Simulation summary

ordered Cd0.5Mg0.5S0.5Se0.5 [#25] | DFT-PBEsol | lowest optical phonon at the zone centre (negative if imaginary) 61.84 cm⁻¹ | mean electronic relative permittivity 5.523 | mean lattice thermal conductivity at 300 K 7.956 W/(m K) | mean lattice thermal conductivity at 300 K with a single isotope of each element 8.203 W/(m K) | long-wavelength refractive index (mean over directions) 2.350
Cs3F4Fr3H2 [#12] | DFT-PBEsol | mean electronic relative permittivity 2.808 | long-wavelength refractive index (mean over directions) 1.676
ordered Al0.5In0.5OCl [#25] | HSE06+D3 (remark: without LO-TO splitting) | highest zone-center phonon frequency 747 cm⁻¹
scandium orthoniobate (ScNbO4) [#15] | optPBE-vdW | formation energy -3.32 eV per atom